DFT results

Compound	Symmetry	Functional	Result
Rb2ScInBr6	R-3	r2SCAN+rVV10 shifted to the HSE06 gap	refractive index in the long-wavelength limit 1.92; clamped-ion dielectric permittivity ε(∞) 3.68; real refractive index (589 nm) 2.01; Δn (long-wavelength limit) 0.043; refractive-index anisotropy at 589 nm 0.048; Vd 12
diphosphorus trisulfide (P2S3)	P2_1/c	r2SCAN+rVV10 shifted to the HSE06 gap	refractive index in the long-wavelength limit 2.51; clamped-ion dielectric permittivity ε(∞) 6.29; real refractive index (589 nm) 2.66; Δn (long-wavelength limit) 0.366; refractive-index anisotropy at 589 nm 0.431; Vd 13
AuV3O9	C2/c	r2SCAN shifted to the HSE06 gap	refractive index in the long-wavelength limit 2.10; clamped-ion dielectric permittivity ε(∞) 4.41; real refractive index (589 nm) 2.21; Δn (long-wavelength limit) 0.187; refractive-index anisotropy at 589 nm 0.222; Vd 12
FeScO3	Pnma	r2SCAN+U shifted to the HSE06 gap	refractive index in the long-wavelength limit 2.24; clamped-ion dielectric permittivity ε(∞) 5.04; real refractive index (589 nm) 2.34; Δn (long-wavelength limit) 0.093; refractive-index anisotropy at 589 nm 0.110; Vd 18
La2ZnTi3O10	I-4m2	r2SCAN shifted to the HSE06 gap	refractive index in the long-wavelength limit 2.19; clamped-ion dielectric permittivity ε(∞) 4.81; real refractive index (589 nm) 2.26; Δn (long-wavelength limit) 0.012; refractive-index anisotropy at 589 nm 0.006; Vd 25
sodium tetrachloromercurate(II) (Na2HgCl4)	Cmmm	r2SCAN+rVV10 shifted to the HSE06 gap	refractive index in the long-wavelength limit 1.77; clamped-ion dielectric permittivity ε(∞) 3.13; real refractive index (589 nm) 1.81; Δn (long-wavelength limit) 0.026; refractive-index anisotropy at 589 nm 0.029; Vd 28
LiFeGe2O6	C2/c	r2SCAN+U shifted to the HSE06 gap	refractive index in the long-wavelength limit 1.88; clamped-ion dielectric permittivity ε(∞) 3.52; real refractive index (589 nm) 1.92; Δn (long-wavelength limit) 0.021; refractive-index anisotropy at 589 nm 0.025; Vd 28
VWF6	R-3	r2SCAN+U shifted to the HSE06 gap	refractive index in the long-wavelength limit 2.05; clamped-ion dielectric permittivity ε(∞) 4.20; real refractive index (589 nm) 0.61; Δn (long-wavelength limit) 0.104; refractive-index anisotropy at 589 nm 0.448; absorption threshold for vertical transitions at α = 1 μm⁻¹ 1.37 eV
Ba6PuO8	Fm-3m	r2SCAN shifted to the HSE06 gap	refractive index in the long-wavelength limit 1.82; clamped-ion dielectric permittivity ε(∞) 3.32; real refractive index (589 nm) 1.85; Vd 37; absorption threshold for vertical transitions at α = 1 μm⁻¹ 3.55 eV; calculated absorption edge offset above Eg 0.34 eV
Tl2HgZrCl6	R3	r2SCAN+rVV10 shifted to the HSE06 gap	refractive index in the long-wavelength limit 1.97; clamped-ion dielectric permittivity ε(∞) 3.87; real refractive index (589 nm) 2.05; Δn (long-wavelength limit) 0.072; refractive-index anisotropy at 589 nm 0.086; Vd 16
AgZn(SO4)2	C2/m	r2SCAN shifted to the HSE06 gap	refractive index in the long-wavelength limit 2.06; clamped-ion dielectric permittivity ε(∞) 4.24; real refractive index (589 nm) 2.00; Δn (long-wavelength limit) 0.387; refractive-index anisotropy at 589 nm 0.895; absorption threshold for vertical transitions at α = 1 μm⁻¹ 1.72 eV
FeHfCl6	C2/c	r2SCAN+U+rVV10 shifted to the HSE06 gap	refractive index in the long-wavelength limit 1.90; clamped-ion dielectric permittivity ε(∞) 3.62; real refractive index (589 nm) 1.95; Δn (long-wavelength limit) 0.036; refractive-index anisotropy at 589 nm 0.043; Vd 26